Computed values

* a Si dangling bond (backed by two Ge and one O) with added S near the interface of HfO2/SiO2 on Si0.75Ge0.25(001) strained to Si, 0.4 Å into the Si0.75Ge0.25 from interface 4, the lower (001) face of Si0.75Ge0.25 against SiO2: HISS (remark: one site in one model; a lower structure may be missing; the same calculation in HSE06 missed its lab check) transition level above valence band of Si0.75Ge0.25 (0/-1) 0.06 eV